DFT results

r2SCAN predicts that Au5In6 (space group C2/m) has an unscreened Drude plasma frequency ħω_p of 5.73 eV, a minimum unscreened ħω_p over polarizations of 5.18 eV, a lowest plasmon excitation energy of 9.90 eV, a plasmonic quality factor −ε_1/ε_2 at 633 nm of 1.3, a percentage of solar radiation absorbed by an opaque slab of 18 % and a visible light transmittance of a 10 nm film of 20 %.